DFT results

In2Si2S5O [Cm] was studied in HSE06, where its mean first-shell distance at the In site equals 2.295 Å. In4PAsBiSb [Pm] was studied in r2SCAN, where its mean first-shell distance at the In site equals 2.733 Å.